DFT results

* Mn3TeO8 (space group P1): r2SCAN+U shifted to the HSE06 gap calculated excess of the optical onset over the energy gap 0.15 eV, photon energy at which the direct absorption coefficient reaches 10 μm⁻¹ 2.55 eV, optical absorption coefficient for vertical transitions at a wavelength of 589 nm 0.00 per μm, maximum theoretical PV efficiency for a 0.5-micrometer-thick absorber (direct absorption only) 14.0 %